[HSE06] NH4Sn(SO4)F (P21/c), (100) surface, ending in F (out of HSF) over Sn, H, O, NHO2, HS (out of HSF) and H, from the bulk band edges: ionization potential = 6.69 eV
[HSE06] silver fluoride (Ag₂F₅) (P1̄), (102̄) facet, terminated by F over F and F, from the bulk band edges: ionization potential = 9.36 eV
[HSE06] (0001)-oriented GeSb₄Te₆S surface (P3̄m1), terminated by Te over Sb and Te, from the bulk band edges: ionization potential = 4.66 eV
[r2SCAN] rubidium ruthenium oxide (Rb₂RuO₄) (Pnma), (101) facet, terminated by half a plane of O over half a plane of O and RuO₂, from the bulk band edges: ionization potential = 4.80 eV